Computed values

Formula & Space group & Method & Remark & Energy of formation [eV per atom] \\
\hline
MoB$_4$ (molybdenum tetraboride) & No. 71 & PBEsol & - & -0.21 \\
Al$_2$CuAg$_2$ & No. 139 & PBE & doubtful: it includes the strain energy of another functional's geometry & -0.10 \\
Sn6O & P-31m & PBEsol & - & -0.18 \\
ScInN2 & R-3m & PBE & - & -0.77 \\
NbHf$_2$TiS$_8$ & No. 35 & optB88-vdW & - & -1.53 \\
Ni$_3$Tm$_2$Ge$_5$ & No. 72 & PBE & - & -0.60 \\
Sn$_4$NbSc & No. 22 & PET-OMAD-S (machine-learned potential) & - & -0.34 \\
HgCa$_2$B$_2$O$_6$ & No. 166 & MACE-MPA-0 (machine-learned potential) & - & -2.36 \\